First-principles data

With DFT-r2SCAN, we obtain for Ga₄AgCa₅ [#123] a mean Bader basin volume V_Bader of Ca of 14.9 Å³, a mean Bader basin volume V_Bader of Ag of 34.6 Å³ and a mean Bader basin volume V_Bader of Ga of 33.8 Å³. With r²SCAN+rVV10, we obtain for TlCuPuSe3 [Cmcm] a mean Bader basin volume V_Bader of Tl of 29.4 Å³, a mean Bader basin volume V_Bader of Cu of 14.1 Å³, a mean Bader basin volume V_Bader of Pu of 19.6 Å³ and a mean Bader basin volume V_Bader of Se of 30.3 Å³. Calculations on Pb₃Fr₄F₁₀ [#139] with DFT-r2SCAN yield a mean Bader basin volume V_Bader of Fr of 41.5 Å³, a mean Bader basin volume V_Bader of Pb of 20.9 Å³ and a mean Bader basin volume V_Bader of F of 17.7 Å³. Calculations on Al₃RuY₈ [#186] with DFT-r2SCAN yield a mean Bader basin volume V_Bader of Y of 19.6 Å³, a mean Bader basin volume V_Bader of Ru of 39.4 Å³ and a mean Bader basin volume V_Bader of Al of 40.3 Å³.